monoclinic NaAsSeS in Cc, monoclinic by DFT-HSE06 → calculated bandgap energy 1.7 eV
tetragonal CrOF in P4_2/mmc, tetragonal by r2SCAN+rVV10 → mass density 4.12 g/cc, decomposition energy (negative if stable) 85 meV/atom, energy of cohesion 5.18 eV/atom
orthorhombic LiCuO2 in Pmmn, orthorhombic by DFT-r2SCAN → E_form -1.2 eV/atom
orthorhombic Cr2Te2I in Pnma, orthorhombic by r2SCAN+rVV10 → largest local moment 3.67 μ_B, J_s 0.61 T, Fermi-level spin polarization magnitude 100 %, energy of the lowest non-ferromagnetic order relative to the ferromagnetic state 31.3 meV per magnetic atom
monoclinic Ra2BiTe in C2/m, monoclinic by r2SCAN+rVV10 → mass density 7.11 g/cc, decomposition energy (negative if stable) 50 meV/atom, energy of cohesion 3.54 eV/atom
NiAs-type TiS by the RPA on formation and cohesion (on PBE's orbitals) → formation energy from exact exchange plus RPA correlation (EXX+RPA) -1.55 eV/atom, E_coh (RPA) 5.12 eV/atom; vs observed: formation enthalpy = -271.96 kJ/mol (NiAs type, 298 K)
tetragonal ScCu2 in I4/mmm, tetragonal by DFT-r2SCAN → shear modulus 46 GPa, Young's modulus 122 GPa
orthorhombic Na2O2 in Pnma, orthorhombic by DFT-r2SCAN → total magnetic moment per atom 0.0 μ_B/atom